Computed values

Al<sub>2</sub>Rh<sub>3</sub>Fe (P4/mmm), ε = +3% along [100], all other strain components zero; HISS; total magnetic moment per atom 0.70 μ_B/atom
PdCoHf<sub>4</sub> (P4/mmm); rev-vdW-DF2; total magnetic moment per atom 0.06 μ_B/atom
L12 PtMn<sub>3</sub> (Pm-3m); DFT-HSE06; total magnetic moment per atom 3.30 μ_B/atom
Fe<sub>2</sub>Pb<sub>2</sub>OS<sub>2</sub>F<sub>2</sub> (I4/mmm), lattice parameters set to Ba<sub>2</sub>Fe<sub>2</sub>OS<sub>2</sub>F<sub>2</sub> values; DFT-PBEsol; total magnetic moment per atom 0.87 μ_B/atom
Cs2KMoBr6 (Fm-3m), on the lattice of Cs2KMoCl6; DD-r2SCANH; total magnetic moment per atom 0.30 μ_B/atom
MnK<sub>2</sub>Cl<sub>4</sub>Br<sub>2</sub> (I4/mmm), -1.2% (001) biaxial strain; r2SCAN+rVV10; total magnetic moment per atom 0.33 μ_B/atom
PdFe<sub>2</sub> (Fd-3m); DFT-r2SCAN; total magnetic moment per atom 1.99 μ_B/atom
PtCu<sub>2</sub>Fe (P4/mmm); DFT (LDA); total magnetic moment per atom 0.85 μ_B/atom
Gd<sub>2</sub>B (R-3m); optB86b-vdW+U+SOC; total magnetic moment per atom 5.22 μ_B/atom
Ag₂CdVTe₄ (I4̄2m); PBEsol+SOC; total magnetic moment per atom 0.13 μ_B/atom
NbVF6 (I4/mmm), +1% uniaxial strain along [110]; AM05; total magnetic moment per atom 0.00 μ_B/atom
CoCaOS (Cmc2<sub>1</sub>), [010], [100] shear strain component = +1.5%; DFT-r2SCAN; total magnetic moment per atom 0.00 μ_B/atom
FeCuBaYO<sub>5</sub> (P4mm), ε = +2% along [001], all other strain components zero; DFT-PBEsol (remark: not the ground state); total magnetic moment per atom 0.49 μ_B/atom
NiCu<sub>2</sub>SiO<sub>4</sub> (P2/m), uniaxially strained by -1.6% along [001]; PBE0; total magnetic moment per atom 0.25 μ_B/atom
GaFe (Pm-3m); DFT-PBEsol; total magnetic moment per atom 0.34 μ_B/atom
FeMn<sub>3</sub>Hf<sub>2</sub> (R-3m), uniaxially strained by +2% along [0001]; DFT-PBEsol; total magnetic moment per atom 0.51 μ_B/atom